Simulation summary

| crystal | symmetry | system | theory | remark | result | observed |
|---|---|---|---|---|---|---|
| ordered In0.5Ga0.5S0.5Se0.5 | Pmn21 | +2% biaxial strain parallel to (001) | DFT (r2SCAN) | - | computed smallest direct gap 1.813 eV | - |
| TlCu3Se2 (thallium copper selenide) | C2/m | -1.5% biaxial strain parallel to (001) | r2SCAN50 | doubtful | computed smallest direct gap 3.520 eV | - |
| B1 InN | - | - | DFT (LDA) | - | computed smallest direct gap 1.160 eV | InN (P63mc): band gap 0.7 eV (300 K, direct) |
| Ga2O8SbTa | Cmmm | at 9 GPa | r2SCAN0 | - | computed smallest direct gap 4.880 eV | - |
| BiK4Na2Sb | P-6m2 | - | DFT (r2SCAN) | - | computed smallest direct gap 0.575 eV | - |
| C11H17NS3 | P1 | - | r2SCAN+D4 | - | computed smallest direct gap 3.320 eV | - |
| BaBiNaO6Ti | F-43m | -0.5% biaxial strain parallel to (001) | evGW0@r2SCAN | - | computed smallest direct gap 2.889 eV | - |
| KSbI4 | C2/m | - | DD-RSH-CAM | - | computed smallest direct gap 2.787 eV | - |
| NaScS2 | R-3m | - | QSGW | - | computed smallest direct gap 5.070 eV | - |
| ordered YSc0.5Al0.5N2 | C2/m | +1% axial strain in the [010] direction | optB86b-vdW | - | computed smallest direct gap 1.248 eV | - |
| LiTcO4 (lithium technetium oxide) | Cmcm | - | r2SCANh | - | computed smallest direct gap 4.500 eV; median energy of the optical transitions 7.917 eV | - |
| Sr2Nb2O7 | Cmc21 | -2.4% uniaxial strain along [001] | hybrid DFT (HSE06) | - | computed smallest direct gap 4.172 eV | unstrained Sr2Nb2O7 (layered perovskite, Cmc21): band gap 3.9 eV |